Computed values

According to r2SCAN+U, Be15CrO16 (P-4m2) has a maximum local magnetic moment of 2.73 μB, a volume magnetization μ$_{0M}$ of 0.00 T and an E(lowest non-FM order) − E(FM) of -514 meV per magnetic atom.